Computed values

Pd6CdGa [P-6m2] by r²SCAN (remark: doubtful: the cell and its end members may not have kept one structure) -> energy of mixing ΔE_mix (reference states: Pd₃Cd and Pd₃Ga, both in space group P63/mmc) 17.31 meV/atom